DFT results

At the r2SCAN+rVV10 level, a neutral boron interstitial in hP12-WB₂ (48-atom host supercell, B-rich regime) (remark: doubtful: it includes the strain energy of another functional's geometry) shows a formation energy of 3.38 eV.